r²SCAN predicts that B diffusion along the Σ3(111)[1-10] symmetric tilt GB in bcc W (remark: this method missed its lab check) has a segregation energy, E_seg, with respect to the most stable bulk site in W (negative for attraction) of -3.57 eV.